DFT results

Ir2 Ni2 W1 in C2/m | DFT (r2SCAN) | Ni-site μ_spin magnitude (incl. SOC) 0.20 Bohr magnetons | total spin magnetization with SOC 0.55 μB per formula unit
Cl6 Np1 Tl2 in P2_1/c | r2SCAN+rVV10 | Np-site μ_spin magnitude (incl. SOC) 2.71 Bohr magnetons | total spin magnetization with SOC 2.87 μB per formula unit
Yb2CuGe4O12 in P-1 | r2SCAN+U | Yb-site μ_spin magnitude (incl. SOC) 0.87 Bohr magnetons | Cu-site μ_spin magnitude (incl. SOC) 0.74 Bohr magnetons
In1 K3 Np2 S6 in C2/m | r2SCAN+rVV10 | Np-site μ_spin magnitude (incl. SOC) 3.45 Bohr magnetons | total spin magnetization with SOC 7.74 μB per formula unit
Na5 O12 Pu3 in P-62m | r2SCAN+U | Pu-site μ_spin magnitude (incl. SOC) 1.51 Bohr magnetons | total spin magnetization with SOC 4.68 μB per formula unit
K2NpGeTe4 in P2/m | r2SCAN+rVV10 | Np-site μ_spin magnitude (incl. SOC) 3.11 Bohr magnetons
Ta2V4Ge3N3 in C2/c | DFT (r2SCAN) | V-site μ_spin magnitude (incl. SOC) 0.94 Bohr magnetons
B4 Cr1 W3 in Imm2 | DFT (r2SCAN) | Cr-site μ_spin magnitude (incl. SOC) 1.66 Bohr magnetons
Cs1 Ni1 Np2 S4 in Cmcm | DFT (r2SCAN) | Ni-site μ_spin magnitude (incl. SOC) 0.64 Bohr magnetons | Np-site μ_spin magnitude (incl. SOC) 3.37 Bohr magnetons | total spin magnetization with SOC 6.75 μB per formula unit
Hf1 Ru2 V1 in Fm-3m | DFT (r2SCAN) | V-site μ_spin magnitude (incl. SOC) 1.13 Bohr magnetons
Cl6 K1 Li1 Pu1 in P-31c | r2SCAN+U | Pu-site μ_spin magnitude (incl. SOC) 3.68 Bohr magnetons | total spin magnetization with SOC 3.86 μB per formula unit
Ce3 N8 Pa1 Sr4 in R-3m | DFT (r2SCAN) | Ce-site μ_spin magnitude (incl. SOC) 0.29 Bohr magnetons | total spin magnetization with SOC 0.92 μB per formula unit
Gd1 In1 Te2 in R-3m | r2SCAN+rVV10 | Gd-site μ_spin magnitude (incl. SOC) 7.02 Bohr magnetons
O7 Sr2 U2 in Imma | r2SCAN+U | U-site μ_spin magnitude (incl. SOC) 0.82 Bohr magnetons
Cu2 K2 Pu1 Se4 in C2/m | r2SCAN+rVV10 | Pu-site μ_spin magnitude (incl. SOC) 4.13 Bohr magnetons
Np2ZrS6 in C2/m | r2SCAN+rVV10 | Np-site μ_spin magnitude (incl. SOC) 2.76 Bohr magnetons
Co1 I1 Te1 in Pmmn | r2SCAN+rVV10 | Co-site μ_spin magnitude (incl. SOC) 0.57 Bohr magnetons
Na4Pu3WN8 in C2/m | DFT (r2SCAN) | N-site μ_spin magnitude (incl. SOC) 0.15 Bohr magnetons | total spin magnetization with SOC 9.57 μB per formula unit
Cr1 Ir1 La1 O6 in P-31c | r2SCAN+U | Cr-site μ_spin magnitude (incl. SOC) 2.21 Bohr magnetons | Ir-site μ_spin magnitude (incl. SOC) 0.94 Bohr magnetons | O-site μ_spin magnitude (incl. SOC) 0.16 Bohr magnetons
Cu1 Ir1 O6 Zn2 in P2_1/c | DFT (r2SCAN) | Ir-site μ_spin magnitude (incl. SOC) 0.66 Bohr magnetons
Gd1 Mg3 Tl2 Y2 Zn1 in Amm2 | DFT (r2SCAN) | Gd-site μ_spin magnitude (incl. SOC) 7.17 Bohr magnetons
Am1 Li1 O2 in Pnma | DFT (r2SCAN) | Am-site μ_spin magnitude (incl. SOC) 5.19 Bohr magnetons | total spin magnetization with SOC 5.84 μB per formula unit
B4 Cr3 O12 Pb1 in R32 | r2SCAN+U | Cr-site μ_spin magnitude (incl. SOC) 2.36 Bohr magnetons | total spin magnetization with SOC 8.00 μB per formula unit
Sc4Sb3 in I-43d | DFT (r2SCAN) | Sc-site μ_spin magnitude (incl. SOC) 0.48 Bohr magnetons | total spin magnetization with SOC 2.95 μB per formula unit